DFT results

delafossite-type TaCuN2, uniaxially strained by -1% along [1-100]
functional: r2SCAN
remark: doubtful
conduction-band effective mass: 0.34 m_e

ordered Zr0.5Ti0.5O2 (C2/m), -0.5% biaxial strain parallel to (001)
functional: PBE
conduction-band effective mass: 0.80 m_e

BiLiO3 (R-3c)
functional: PBEsol
conduction-band effective mass: 0.54 m_e

NbLiO3 (C2/m)
functional: PBE
remark: doubtful
conduction-band effective mass: 1.46 m_e

HgSr2P2 (Ibam)
functional: PBE+D3
conduction-band effective mass: 0.73 m_e

SnMgN2 (I-42d)
functional: PBE
conduction-band effective mass: 0.13 m_e

Sn2PtS5Se (P3m1), -0.5% uniaxial strain along [0001]
functional: PBE+D3(BJ)
conduction-band effective mass: 0.37 m_e

WZrO5 (Pmn21), +2.4% biaxial strain parallel to (010)
functional: vdW-DF-cx
conduction-band effective mass: 0.53 m_e

GaSc5N6 (C2/m), lattice fixed to that of Sc5InN6
functional: PBEsol
conduction-band effective mass: 0.29 m_e

AgLiF2 (R-3m), uniaxially strained by -2% along [1-100]
functional: PBE+D3(BJ)
conduction-band effective mass: 1.04 m_e

AlCl3, 2D sheet, in-plane εxx = εyy = +1%
functional: r2SCAN
remark: doubtful
conduction-band effective mass: 1.50 m_e

39R-SiC
functional: PBEsol
conduction-band effective mass: 0.47 m_e
lab value: SiC (α, P63mc): electron mass 0.6 m_e (averaged effective mass)

MgTeO (R3)
functional: r2SCAN
conduction-band effective mass: 0.54 m_e

Sc2AgCuCl8 (P-4), +3% biaxial strain in the (110) plane
functional: PBEsol
conduction-band effective mass: 0.94 m_e

ordered Ga0.5Al0.5BN2 (Amm2), uniaxially strained by -1% along [100]
functional: vdW-DF-cx
conduction-band effective mass: 0.48 m_e

rock-salt MgS, -1% biaxial strain parallel to (001)
functional: WC
conduction-band effective mass: 0.35 m_e